DFT results

We ran PBEsol on tetragonal Fe4CoPt5 [P4/mmm] and found that its mean density of states in a window of roughly ±0.2 eV centred on E_F is 0.744 states/eV per atom, its spin polarisation near the Fermi level is -42.42 % and its max. atomic spin moment m_s is 2.878 μ_B.
We ran rev-vdW-DF2 on tetragonal BaSrNb2O6 [P4/mmm] (at 10 GPa) and found that its mean density of states in a window of roughly ±0.2 eV centred on E_F is 0.239 states/eV per atom.